Computed values

- bare tetragonal SrTiO3(001), TiO2-ended, ordered monolayer of the carboxylic acid C11H5F17O2 (R-COOH → RCOO* + H*, R = 1H,1H,2H,2H-perfluorodecyl, H* on a surface anion), 1.65 molecules per nm², 1 per cell: rev-vdW-DF2 (remark: this kind of calculation missed its lab check; such tilts were far too large) tilt angle of the tails relative to the surface normal 72 degrees
- bare tetragonal W2N(001), of the β-Mo2N type, ordered monolayer of the carboxylic acid C19H38O2 (R-COOH → RCOO* + ½ H2, R = octadecyl), 5.46 molecules per nm², 1 per cell: rev-vdW-DF2 (remark: this kind of calculation missed its lab check; such tilts were far too large) tilt angle of the tails relative to the surface normal 23 degrees